Calculated properties

[r2SCAN meta-GGA] NdY3S6 (space group P21/m), at 600 K: lattice heat conductivity = 1.8 W/m·K, isotopically pure lattice thermal conductivity = 1.8 W/m·K, lattice thermal conductivity κL for 100 nm grains = 1.5 W/m·K, phononic thermal diffusivity = 1.0 mm²/s, constant-volume volumetric heat capacity ρc_v = 1.71 MJ/(m³ K), heat-capacity-weighted phonon–phonon linewidth in per cent of frequency = 3.4
[r2SCAN meta-GGA] AlIrF6 (space group R-3, No. 148), at 300 K: a-axis lattice thermal conductivity = 17 W/m·K, LTC along the b-axis = 17 W/m·K, lattice thermal conductivity along the c axis = 22 W/m·K
[r2SCAN meta-GGA] LaSc3S6 (space group P21/m), at 300 K: lattice heat conductivity = 3.0 W/m·K, isotopically pure lattice thermal conductivity = 3.0 W/m·K, lattice thermal conductivity κL for 100 nm grains = 2.3 W/m·K, phononic thermal diffusivity = 1.7 mm²/s, constant-volume volumetric heat capacity ρc_v = 1.78 MJ/(m³ K), heat-capacity-weighted phonon–phonon linewidth in per cent of frequency = 1.6
[r2SCAN meta-GGA] Al2(Se2O5)(SeO3)2 (space group Pc, No. 7), at 300 K: lattice heat conductivity = 3.5 W/m·K, isotopically pure lattice thermal conductivity = 3.5 W/m·K, lattice thermal conductivity κL for 100 nm grains = 2.3 W/m·K, phononic thermal diffusivity = 1.6 mm²/s, constant-volume volumetric heat capacity ρc_v = 2.23 MJ/(m³ K), heat-capacity-weighted phonon–phonon linewidth in per cent of frequency = 2.0